DFT results

Calculations on a Vac_Te^{0} center (next to 1 Pt and 2 V) in a sheet of PtV2Te6 (27-atom cell) with DFT-HSE06 (remark: doubtful) yield a total spin magnetic moment of the cell of 9.984 Bohr magnetons.